Simulation summary

When NiAg₂Co₃ in #12 is calculated with PBEsol, the bulk modulus is 177 GPa.
When TaWCN in Pm is calculated with PBEsol, the N(E) within ~0.2 eV of E_F is 0.077 states/eV per atom, the Voigt–Reuss–Hill shear modulus is 270.3 GPa, the Hill-averaged Young's modulus is 655.3 GPa, the ν (Hill average) is 0.212, the longitudinal sound velocity v_l (polycrystalline) is 6.919 km/s and the polycrystalline shear wave velocity is 4.181 km/s.
When PtRu₃Sc₂ in #166 is calculated with LAK (remark: doubtful: it includes the strain energy of another functional's geometry), the heat of formation is -0.58 eV per atom.
We ran optB88-vdW on InSiP in #160 (remark: doubtful: it includes the strain energy of another functional's geometry) and found that its heat of formation is -0.08 eV per atom.
We ran WC on TlK₂RbI₄ in #10 and found that its heat of formation is -1.40 eV per atom.
When Ru₂BaAsP in #107 is calculated with PET-OMAD-S (machine-learned potential), the Voigt–Reuss–Hill shear modulus is 46.31 GPa, the Hill-averaged Young's modulus is 117.4 GPa, the elastic constant C11 is 183.1 GPa, the elastic constant C12 is 69.28 GPa, the elastic constant C13 is 55.66 GPa and the elastic constant C33 is 87.73 GPa.
When In₅As₃SO₂ in #25 (+0.8% uniaxial strain along [100]) is calculated with r2SCAN, the longest As–neighbour distance in the first coordination sphere is 2.660 Å and the mean transverse normal strain is -0.258 %.
When AgYBaTe₃ in #63 is calculated with HSE06, the calculated E_g is 1.44 eV.
We ran r2SCAN on Pb₂FeKO₆ in #146 (remark: not the ground state) and found that its heat of formation is -1.22 eV per atom.
We ran SevenNet-0 (machine-learned potential) on InSrGeH in #156 and found that its heat of formation is -0.39 eV per atom.
When ThCaRb₂O₄ in #10 (+3.6% biaxial strain in the (010) plane) is calculated with r2SCAN, the lowest q = 0 optical phonon frequency ν_opt (minus sign if imaginary) is 32.39 cm^-1, the average electronic part of the relative permittivity is 3.283 and the directionally averaged long-wavelength refractive index is 1.812.
When Al₃CoTi₂ in #166 (at 2 GPa) is calculated with r2SCAN, the N(E) within ~0.2 eV of E_F is 0.840 states/eV per atom.
When Mg₃BeTe₃S in #8 is calculated with PET-OMat-S (machine-learned potential), the bulk modulus is 43 GPa.
When YTlTeS in C2/m is calculated with PBEsol, the Voigt–Reuss–Hill shear modulus is 24.54 GPa, the Hill-averaged Young's modulus is 61.39 GPa, the largest normal-mode wavenumber at the simulation cell's Brillouin-zone center is 251.3 cm^-1, the mixing energy relative to YTlTe₂ and YTlS₂ in the R3̄m structure is 6.922 meV per atom, the ν (Hill average) is 0.251 and the longitudinal sound velocity v_l (polycrystalline) is 3.341 km/s.
When Al₃AsSb₂ in #156 is calculated with PET-OMat-S (machine-learned potential), the elastic constant C44 is 27.14 GPa, the ν (Hill average) is 0.257, the empirically estimated Vickers hardness is 4.617 GPa, the longitudinal sound velocity v_l (polycrystalline) is 4.862 km/s, the polycrystalline shear wave velocity is 2.780 km/s and the Debye temperature Θ_D from the average sound velocity is 303.1 K.
We ran LDA on PbPtMg₂Sr in #107 (remark: doubtful: it includes the strain energy of another functional's geometry) and found that its heat of formation is -0.54 eV per atom.
We ran LDA on GaAu₂Ti₃ in #123 and found that its volume is 15.5 Å^3/atom.
When Zn6SeTe5 in P-4m2 is calculated with PBEsol (remark: without LO-TO splitting), the highest phonon wavenumber at q = 0 (without LO–TO splitting) is 210 cm^-1.
When Sn₄HfS₆Se₄ in #156 is calculated with r2SCAN+D3(BJ), the lattice parameter a is 3.712 Å, the cell length c is 30.24 Å, the crystal density is 5.345 g cm⁻³, the avg. NN distance r_NN is 2.612 Å, the shortest Se–neighbor distance in the first coordination shell is 2.658 Å and the longest Se–neighbour distance in the first coordination sphere is 2.676 Å.
When chalcopyrite silver indium selenide is calculated with r2SCAN, the crystal density is 5.627 g cm⁻³, the avg. NN distance r_NN is 2.621 Å, the lattice parameter a is 6.151 Å, the cell length c is 11.87 Å and the average nearest-neighbor distance at the 4-coordinate Ag site is 2.658 Å. Experimentally, it has a density of 5.81 g/cm³ (chalcopyrite, X-ray) and a = 6.102, c = 11.69 Å (chalcopyrite, 298 K).
When CuAsS in Pmn21 (on the lattice of NiAsS) is calculated with PBEsol, the electron-phonon mass enhancement parameter λ is 0.611 and the electron mean free path (EMFP) at 300 K is 5.129 nm.
We ran GFN1-xTB (tight binding) on Ge4SiC3 in P3m1 and found that its N(E) within ~0.2 eV of E_F is 0.215 states/eV per atom.
When CsHSe in I4mm is calculated with vdW-DF2 (remark: without LO-TO splitting), the highest phonon wavenumber at q = 0 (without LO–TO splitting) is 2270 cm^-1.
When CuTa in #63 is calculated with r2SCAN+rVV10, the heat of formation is 0.12 eV per atom.